DFT results

Ruddlesden–Popper Ti2Sr3O7, Re atom occupying a Sr lattice site (9-fold site), 1 in every 12 substituted / HSE / substitution energy E_sub 8.08 eV
Sc2TeS (R3m, no. 160) / r²SCAN / mean atomic volume 21.2 Å³ per atom
MnMo2V6 (C2/m, no. 12), (001) face, 18.9 Å slab / r²SCAN / surface energy 3.21 J m⁻²
TaSi2C3 (P3m1, no. 156), (11-20) face, 4.2 Å slab / r²SCAN / work function Φ 4.53 eV
MoW3V3 (P-1, no. 2), Ti atom occupying a Mo lattice site, 1 in every 4 substituted / HSE / electronic density of states near the Fermi level (within about 0.4 eV) 0.692 states/eV per atom
Cu2Ag3 (P4/nmm, no. 129) / EAM (force field) / C44 54.44 GPa / Poisson's ratio (Voigt–Reuss–Hill average) 0.381 / polycrystalline longitudinal sound velocity 3.944 km s⁻¹ / transverse wave speed cT in a polycrystalline solid 1.732 km s⁻¹ / Debye temperature (elastic) 234.5 K
Sc8Si3Te4Se (R-3m, no. 166), neutral vacant Te site (site 1 of 2), vs. pure elements, 32 atoms/cell / GGA-PBEsol / energy of formation 3.51 eV
perovskite RuYO3, (001) face, 5.1 Å slab / MACE-MPA-0 (machine-learned potential) / surface energy 1.28 J m⁻²
Au3Cu (Pm-3m), Nb substituting for Cu, 1 in 8 / r²SCAN / substitution energy E_sub 0.77 eV
Y3GeTe2 (C2/m, no. 12), Lu atom occupying an Y lattice site (site 2 of 2), 1 in every 18 substituted / GGA-PBEsol / substitution energy E_sub 0.40 eV
Ru6GeSi5 (Pmmm), Ag substituting for Ru (14-fold site), 1 in 12 / r²SCAN / electronic density of states near the Fermi level (within about 0.4 eV) 0.322 states/eV per atom
LaBaTe2 (R-3m, no. 166), (10-10) face, 8.0 Å slab / r²SCAN+SOC (remark: doubtful: it includes the strain energy of another functional's geometry) / surface energy 0.78 J m⁻²
Zn2Cd3MgO6 (Pm, no. 6), La atom occupying a Mg lattice site, 1 in every 4 substituted / GGA-PBEsol / substitution energy E_sub -2.11 eV
Cs4TeSSe4 (Cm, no. 8) / r²SCAN / electron effective mass 0.57 mₑ
FrAuSe (Cmcm), (100) surface, 7.3 Å film / r²SCAN+D4 / VBM depth below vacuum 4.18 eV
Ag5Pd3 (C2/m) / PET-MAD-S 1.6 (machine-learned potential) / transverse wave speed cT in a polycrystalline solid 1.852 km s⁻¹ / Debye temperature (elastic) 243.9 K
Nb6Pd3S16Br2 (Cm, no. 8), near configuration / HISS (remark: doubtful: it includes the strain energy of another functional's geometry) / binding energy Eb of the defect pair (negative for attraction) -0.131 eV
δ′-Ti2N, Ta atom occupying a Ti lattice site, 1 in every 20 substituted / GGA-PBEsol / electronic density of states near the Fermi level (within about 0.4 eV) 0.473 states/eV per atom
Sn3Au2LiSr3 (R32, no. 155) / GGA-PBEsol / electronic density of states near the Fermi level (within about 0.4 eV) 0.338 states/eV per atom / highest Γ-point phonon frequency of the simulation cell 370.2 1/cm
Sr3SSe2 (Immm, no. 71), (010) face, 9.2 Å slab / r²SCAN / calculated smallest direct gap 2.794 eV
SrLa4Se5 (I4/mmm), (001) surface, 15.1 Å film / GGA-PBEsol / work function Φ 2.58 eV
ZrHf2S2Se4, neutral vacant Hf site in a sheet, 27-atom supercell / HISS (remark: doubtful: the cell, or its vacuum, may be too small for this result) / VBM depth below vacuum 6.83 eV
SnZnAu2Sr (I-4m2, no. 119), neutral Sn on the Au site, 25-atom supercell / HSE / electronic density of states near the Fermi level (within about 0.4 eV) 0.351 states/eV per atom
Al2Ru (I4/mmm, no. 139), Pd atom occupying an Al lattice site, 1 in every 18 substituted / GGA-PBEsol (remark: doubtful) / substitution energy E_sub 0.64 eV
AlPtCa (Pbcm, no. 57), (010) face, 15.1 Å slab / GGA-PBEsol / surface energy 1.43 J m⁻²
Cd3PbS4 (Pm, no. 6), neutral vacant Pb site, vs. pure elements, 32 atoms/cell / DFT-LDA (remark: doubtful: it includes the strain energy of another functional's geometry) / energy of formation 2.11 eV
Pd5CrP (P4/mmm, no. 123), neutral vacant Cr site, 28-atom supercell / r²SCAN / electronic density of states near the Fermi level (within about 0.4 eV) 0.595 states/eV per atom / DOS spin polarization near EF 48.61 % / total spin moment ms of the cell 10.21 Bohr magnetons / largest local spin magnetic moment μ_spin 3.519 Bohr magnetons
InAl5PAs5 (P1) / r²SCAN / calculated max. energy gap near EF 1.796 eV / calculated electronic gap between occupied and empty levels 1.796 eV
YbLaH2O4 (Pm, no. 6) / TPSS (remark: doubtful) / harmonic mean of the directional hole effective masses 2.056 mₑ
Hf3S3Se2Te, neutral S on the Se site in a sheet, 36-atom supercell / AM05 (remark: doubtful) / VBM depth below vacuum 5.60 eV
KGeO6I (P312, no. 149) / HSE / mean atomic volume 14.8 Å³ per atom
FeCoNi8 (P4/m) / PBEsol+SOC / net magnetization 0.92 μ_B/atom